According to DD-PBE0 on HSE06 geometries, a C–Ge defect pair (C_Si–Ge_Si) in quartz (SiO2) in P3_221, no. 154 (charge +1, spin 1/2, about C1 symmetry, nucleus: O with 2 Si at 1.60 to 1.62 Å, 2.57 Å from the atom with the most spin) has a ¹⁷O hyperfine coupling (Axx + Ayy + Azz)/3 of -4.70 MHz, an A_dip(¹⁷O) (A∥ = A_iso + 2A_dip) of -7.52 MHz, a ¹⁷O quadrupolar coupling constant CQ of -5.50 MHz and a spin-up minus spin-down electron count in the atom's Voronoi cell of 0.036 electrons. At the PBEsol + Landauer transport level, the Li-rich antiphase boundary on (1 0 1) with displacement vector 1/2[1 -1 0] in L12 Al3Li (remark: the same calculation in r2SCAN missed its lab check on pure metals' clean boundaries) shows a Sharvin-corrected specific resistance of 0.413 fΩ m², an average electron reflection coefficient of 28.1 % and a Landauer conductance per unit area of 0.6813 ×10¹⁵ S/m².